crystal; symmetry; case; functional; lattice parameter a [Å]; c-axis lattice parameter [Å]; average distance from the dopant site to its 4 nearest neighbors [Å]; per-atom volume change ΔV/V0 [%]
Ge2SiN4; #122; bismuth incorporated on the germanium sublattice, on 1 of 8 sublattice sites; PBE; 6.920; 6.722; 2.197; 4.930